DFT results

r²SCAN run on Al3Ga5GeO14 in R3, (01-15) facet finished: surface energy = 1.51 J/m2